| Compound | Space group | Theory | Result |
|---|---|---|---|
| Ba2Hg | I4/mmm | DFT (PBEsol) | calculated electronic band gap 0.00 eV |
| CsSc2F7 | Cmmm | r2SCAN meta-GGA | ε_∞ (isotropic average) 2.448; n_∞ (orientational average) 1.565 |